{"compound": "ZrCoSi", "space_group": "Pnma", "system": "(010) surface, 7.6 Å film", "method": "PET-OMat-S (machine-learned potential)", "surface energy [J/m2]": 2.26}